Simulation summary

Within r2SCAN+rVV10, the reaction Ru(EtCp)2 → C14H17Ru* + H* (by C-H scission; Ru(EtCp)2 = bis(ethylcyclopentadienyl)ruthenium) at a full inhibitor layer of phenylphosphonic acid (bound by PhPO3H2 → PC6H6O3* + ½ H2; 1.9 per nm²) on bare Ru(0001) (1.57 nm² cell) is found to have a Bader charge of the reacting Ru atom at the transition state of 0.12 e, a Bader charge of the reacting C atom at the transition state of -0.25 e and a Bader charge of the reacting H atom at the transition state of -0.03 e.
Within transition-state theory on r2SCAN+rVV10, the reaction Ge-H* + RuO4 → Ge-(RuO4·H)* on Ge(100)-(2×1), with one H on each dimer atom (1.28 nm² cell, gas at 10 Pa) (remark: this method missed its lab check on sticking probabilities; a lower path may exist; an electron probably moves on adsorption; the path was followed in a higher electronic state) is found to have a log10 of the net rate per site in s⁻¹, ignoring competing reactions (150 °C) of 4.3, a log10 of the net rate per site in s⁻¹, ignoring competing reactions (250 °C) of 4.2, a log10 of the net rate per site in s⁻¹, ignoring competing reactions (350 °C) of 4.0 and a log10 of the net rate per site in s⁻¹, ignoring competing reactions (450 °C) of 3.7.
The reaction Ru(dmbd)(CO)3 → Ru(dmbd)(CO)2* + CO* (Ru(dmbd)(CO)3 = tricarbonyl(2,3-dimethylbutadiene)ruthenium) on clean NiSi(010) (Pnma setting, b the shortest axis) (1.13 nm² cell) was studied in r2SCAN+rVV10 (remark: the slab has a lower form), where its Bader charge of the reacting Ni atom at the transition state equals -0.34 e, its Bader charge of the reacting Si atom at the transition state equals 0.42 e, its Bader charge of the reacting Ru atom at the transition state equals 0.58 e and its Bader charge of the reacting C atom at the transition state equals 0.77 e.
The reaction C6H6N* + H* → aniline at a full inhibitor layer of aniline (bound by aniline + OH* → C6H6N* + H2O; 4.9 per nm²) on ZnO(0001) (wurtzite, hydroxylated, bridging OH 5.6/nm²) (1.44 nm² cell) was studied in transition-state theory on rev-vdW-DF2//r2SCAN+rVV10 (remark: r2SCAN+rVV10 missed its lab check on layers' densities and losses; the polar slab has an unscreened field), where its log10 of the reverse rate constant in s⁻¹ (250 °C) equals 6.0, its Arrhenius activation energy of desorption of the gaseous product (250 °C) equals 0.56 eV and its log10 of the rate constant of desorption of the gaseous product in s⁻¹ (250 °C) equals 12.4.
The reaction O-H* + MoO2Cl2 → O-MoO2Cl* + HCl at a full inhibitor layer of butanethiol (bound by BuSH + OH* → C4H9S* + H2O; 3.8 per nm²), less one molecule per cell, on hydroxylated m-HfO2(-111) (2.3 terminal OH/nm², 2.3 bridging OH/nm²) (1.31 nm² cell, gas at 10 Pa) was studied in transition-state theory on HSE06-D3(BJ)//r2SCAN+rVV10 (remark: not checked against measurements; from a constrained structure, not a true saddle; with estimated vibrations), where its Arrhenius activation energy of the reaction from the adsorbed state (400 °C) equals 1.29 eV, its log10 of the rate constant of the reaction from the adsorbed state in s⁻¹ (400 °C) equals 3.3 and its log10 of the reaction probability per collision (400 °C) equals -0.6.
Tricarbonyl(trimethylenemethane)ruthenium adsorbed on a full inhibitor layer of pyridine (bound by pyridine → C5H4N* + ½ H2; 4.2 per nm²) on Pt(111) (clean surface) (1.67 nm² cell, gas at 10 Pa) was studied in transition-state theory on r2SCAN+rVV10 (remark: not checked against measurements; with estimated vibrations), where its log10 of the equilibrium fractional coverage by the intact molecule, ignoring reactions (250 °C) equals -9.6.
Within transition-state theory on r2SCAN+rVV10, H2O adsorbed on a full inhibitor layer of butylphosphonic acid (bound by BuPO3H2 + OH* → PC4H10O3* + H2O; 5.4 per nm²) on OH-terminated amorphous Al2O3 (7.2 OH nm⁻²) (1.11 nm² cell, gas at 10 Pa) (remark: this method missed its lab check on layers' densities and losses; one patch of a glass that a learned potential made; the reference surface relaxed to a lower form; the slab has a lower form) is found to have a log10 of the equilibrium fractional coverage by the intact molecule, ignoring reactions (250 °C) of -8.0.
Within transition-state theory on rev-vdW-DF2//r2SCAN+rVV10, the reaction Hf(NMe2)4 → Hf(NMe2)3* + NMe2* (Hf(NMe2)4 = tetrakis(dimethylamido)hafnium) at a full inhibitor layer of butanethiol (bound by BuSH → C4H9S* + ½ H2; 5.9 per nm²), less one molecule per cell, on bare Cu(100) (1.01 nm² cell, gas at 10 Pa) (remark: not checked against measurements; a surface atom is drawn up, over an unknown barrier; from a constrained structure, not a true saddle; its electronic state is in doubt; the final products' energy is unknown; the reference layer relaxed to a lower form; with estimated vibrations) is found to have a log10 of the net rate per site in s⁻¹, ignoring competing reactions (150 °C) of -49.4, a log10 of the net rate per site in s⁻¹, ignoring competing reactions (250 °C) of -41.0 and a log10 of the net rate per site in s⁻¹, ignoring competing reactions (350 °C) of -35.2.